Computed values

* ordered YTe0.25Se0.75 (#194): r2SCAN+rVV10 bulk modulus B 81 GPa